Simulation summary

rhombohedral BeBON (No. 160); DFT (r2SCAN); net magnetization 0.0 μ_B/atom
cubic YBa2AsO6 (No. 225); DFT (r2SCAN); volumetric mass density 6.45 g cm⁻³; decomposition energy (negative if stable) 54 meV per atom; atomization energy per atom 5.65 eV atom⁻¹